* alpha-Al2O3 [R-3c], Sb on Al's site, charge +1, spin 1/2, about C3 symmetry, nucleus: O with 3 Al at 1.89 to 2.03 Å and 1 Sb at 2.11 Å, 2.11 Å from the atom with the most spin, mean of 3 alike: PBEsol on HSE06 geometries (remark: this charge is never the stable one) ¹⁷O isotropic hyperfine coupling constant -28.7 MHz, ¹⁷O dipolar hyperfine coupling T (A∥ = a_iso + 2T) -8.15 MHz, oxygen-17 quadrupole coupling constant (QCC) 2.53 MHz, N↑ − N↓ in the atom's Voronoi cell 0.049 electrons
* interstitially dissolved F in the subsurface region of NiSi(111) terminated by Ni and Si, axes b < a < c, the most weakly bound atom of an adsorbed layer of 5.2 F atoms/nm² (4 per cell), with the others left on the surface, most stable site 2.15 to 4.3 Å deep: r2SCAN+rVV10 on rescaled rev-vdW-DF2 geometries (remark: the same calculation in rev-vdW-DF2 missed its lab check on pure metals) energy relative to adsorbed F 3.68 eV
* β-Si3N4(0001) with 6.0 OH and 6.0 NH per nm², tricarbonyl(1,3-cyclohexadiene)ruthenium adsorbed, 1.50 nm² cell, gas at 10 Pa: transition-state theory on optB88-vdW//r2SCAN+rVV10 (remark: not checked against measurements; the slab has a lower form) log10 θ_mol,eq (fractional, non-reactive) at 250 °C -7.5
* gas-phase ion-pair formation e⁻ + Al(EtCp)Me → AlMe⁺ + EtCp⁻ + e⁻: r2SCAN-D4//ωB97X-D3(BJ) (remark: not checked against measurements) minimum energy thermochemically required for the reaction at 0 K 8.13 eV